Simulation summary

Compound	Symmetry	Theory	Volume [Å³/atom]
orthorhombic LiMnCr2F8	Cmm2, no. 35	r2SCAN+U	11.8